Computed values

crystal; system; functional; remark; result
a 3-atom Re cluster on θ-TaN(0001), with a full layer of NH in the places of the next N; lowest form found, unreacted with the surface; RPBE; "the same calculation in r2SCAN+rVV10 missed its lab check; a much lower form may have been missed; rests on an intact structure that is metastable against reacting with the surface; an idealized termination"; "binding energy per atom against isolated adatoms (positive if bound) 1.51 eV; energy to detach one atom as an isolated adatom 2.54 eV; energy per atom relative to the bulk metal 3.26 eV; binding energy per atom against free atoms (positive if bound) 3.79 eV"
4-atom bismuth cluster on oxygen-covered Mo(110) (1/2 monolayer, three-fold hollows, 2×1); most stable structure located, not reacted with the substrate; RPBE; "the same calculation in r2SCAN+rVV10 missed its lab check; a larger cell may hold a lower, longer shape; the flat form isn't level"; "binding energy per atom against isolated adatoms (positive if bound) -0.14 eV; energy to detach one atom as an isolated adatom -0.40 eV; binding energy per atom against free atoms (positive if bound) 2.11 eV; energy to split into adsorbed clusters of 2 and 2 atoms -0.47 eV"
cluster of 2 Rh atoms on Si(111) with each top Si atom bonded to one CH3; most stable structure located, not reacted with the substrate; HSE06+D3(BJ)//r2SCAN+rVV10; "the same calculation in r2SCAN+rVV10 missed its lab check; may include a change of the surface itself; an atom lies within the surface; the lowest form lies wholly beneath the top layer"; "binding energy per atom against isolated adatoms (positive if bound) 0.47 eV; energy to detach one atom as an isolated adatom 0.94 eV; binding energy per atom against free atoms (positive if bound) 4.71 eV"
clean TaC(100) surface with an adsorbed Mn_2 cluster; most stable structure located, not reacted with the substrate; RPBE; the same calculation in r2SCAN+rVV10 missed its lab check; "binding energy per atom against isolated adatoms (positive if bound) 0.47 eV; energy to detach one atom as an isolated adatom 0.93 eV; binding energy per atom against free atoms (positive if bound) 2.16 eV"
clean GaN(10-10) surface with an adsorbed Nb_6 cluster; most stable structure located, not reacted with the substrate; rev-vdW-DF2; "the same calculation in r2SCAN+rVV10 missed its lab check; the intact adatom is only metastable; a larger cell may hold a lower, longer shape; rests on an intact structure that is metastable against reacting with the surface; the flat form isn't level"; "binding energy per atom against isolated adatoms (positive if bound) 0.49 eV; energy to detach one atom as an isolated adatom 0.73 eV"
Rh_3/F-TiN(111) (full F layer on the next N sites); lowest-energy isomer located, incl. any surface reaction; r2SCAN+rVV10; "this method missed its lab check; it reacts with the surface, and a lower structure may well be missing; an idealized termination"; binding energy per atom against isolated adatoms (positive if bound) 0.99 eV
SiO2(101)-supported Ag_4 (α-cristobalite phase, 2.4 –OSiMe3 and 2.4 –OH per nm² of surface); most stable structure located, not reacted with the substrate; HSE06+D3(BJ)//r2SCAN+rVV10; "the same calculation in r2SCAN+rVV10 missed its lab check; an atom lies within the surface; may include a change of the surface itself"; binding energy per atom against isolated adatoms (positive if bound) 0.97 eV
6-atom Re nanocluster on the clean (10-10) face of wurtzite-type ZnO; most stable structure located, not reacted with the substrate; rev-vdW-DF2; "the same calculation in r2SCAN+rVV10 missed its lab check; a larger cell may hold a lower, longer shape; rests on an intact structure that is metastable against reacting with the surface"; "binding energy per atom against isolated adatoms (positive if bound) 3.61 eV; energy to detach one atom as an isolated adatom 4.35 eV; energy per atom relative to the bulk metal 2.59 eV; binding energy per atom against free atoms (positive if bound) 5.50 eV; energy to split into adsorbed clusters of 4 and 2 atoms 4.07 eV; energy to split into adsorbed clusters of 3 and 3 atoms 5.55 eV"